First-principles data

Task: estimate the r²SCAN+rVV10 result for PbSb2O6-type strontium metaantimonate.
Answer: mass per unit volume 5.49 g/cm^3, ΔE vs. competing phases -86 meV/atom and crystal binding energy relative to isolated atoms 4.87 eV per atom

Task: estimate the r2SCAN meta-GGA result for Ti3W2O11Cl2 (P21, #4).
Answer: mass per unit volume 4.70 g/cm^3, ΔE vs. competing phases 32 meV/atom and crystal binding energy relative to isolated atoms 6.19 eV per atom

Task: estimate the r²SCAN+rVV10 result for ScHS (P-6m2).
Answer: mass per unit volume 3.50 g/cm^3, ΔE vs. competing phases -77 meV/atom and crystal binding energy relative to isolated atoms 4.82 eV per atom

Q: What does r²SCAN+rVV10 give for NaOH·2H2O (Pmm2)?
A: The mass per unit volume is 1.72 g/cm^3, the ΔE vs. competing phases is 27 meV/atom and the crystal binding energy relative to isolated atoms is 3.57 eV per atom.

Q: What does DFT (PBE) give for CaUO4 (R-3m)?
A: The mass per unit volume is 7.29 g/cm^3, the ΔE vs. competing phases is -71 meV/atom and the crystal binding energy relative to isolated atoms is 6.66 eV per atom.
In the lab, it shows a density of 7.45 g/cm³.

Q: What does r²SCAN+rVV10 give for FeScO3 (Pnma, #62)?
A: The mass per unit volume is 4.50 g/cm^3 and the crystal binding energy relative to isolated atoms is 6.33 eV per atom.

Q: What does r2SCAN meta-GGA give for Li7N2F (Cmcm, #63)?
A: The mass per unit volume is 1.48 g/cm^3, the ΔE vs. competing phases is 37 meV/atom and the crystal binding energy relative to isolated atoms is 3.10 eV per atom.

Task: estimate the r²SCAN+U result for BeMnO3 (R-3c, #167).
Answer: mass per unit volume 4.50 g/cm^3 and ΔE vs. competing phases 132 meV/atom

Q: What does r²SCAN+D3 give for LiSrSb (Pnma)?
A: The mass per unit volume is 4.46 g/cm^3 and the ΔE vs. competing phases is -94 meV/atom.

Q: What does r²SCAN+rVV10 give for zinc-blende BePo (F-43m)?
A: The mass per unit volume is 7.24 g/cm^3, the ΔE vs. competing phases is -105 meV/atom and the crystal binding energy relative to isolated atoms is 3.28 eV per atom.
As measured, it has a density of 7.3 g/cm³ (sphalerite).

Q: What does r2SCAN meta-GGA give for CuFeSe2 (copper iron selenide) (R3m, #160)?
A: The mass per unit volume is 5.42 g/cm^3 and the crystal binding energy relative to isolated atoms is 3.71 eV per atom.
As measured, CuFeSe2 (eskebornite, Pm-3m) has a density of 5.35 g/cm³ (directly measured).

Task: estimate the r2SCAN meta-GGA result for MgAgAu (P-3m1, #164).
Answer: mass per unit volume 10.37 g/cm^3, ΔE vs. competing phases 35 meV/atom, crystal binding energy relative to isolated atoms 3.04 eV per atom and density of states at the Fermi level 0.29 per eV per atom

Q: What does r2SCAN meta-GGA give for LiLaAs (P63/mmc, #194)?
A: The mass per unit volume is 5.45 g/cm^3, the crystal binding energy relative to isolated atoms is 4.00 eV per atom and the density of states at the Fermi level is 0.35 per eV per atom.

Task: estimate the DFT-LDA result for LiNi3Si (R3m).
Answer: mass per unit volume 7.04 g/cm^3 and density of states at the Fermi level 0.66 per eV per atom

Task: estimate the r2SCAN meta-GGA result for LaCuBiSb (P4/nmm, #129).
Answer: mass per unit volume 8.52 g/cm^3, ΔE vs. competing phases 82 meV/atom, crystal binding energy relative to isolated atoms 3.85 eV per atom and density of states at the Fermi level 0.38 per eV per atom

Task: estimate the r²SCAN+U result for Rb2MnCl5 (P4/mmm, #123).
Answer: mass per unit volume 2.71 g/cm^3 and ΔE vs. competing phases 4 meV/atom